At the r²SCAN level, interstitial I in CaLu2O4 (Pnma) (remark: with the framework broken) shows a binding energy of one added I atom of -6.59 eV. According to r²SCAN, an iodine interstitial defect (I_i) in Al4 La1 Ni2 Zn1 (Immm, #71) (remark: with one Al atom pushed out of its site, with the framework broken) has a binding energy of one added I atom of -2.90 eV.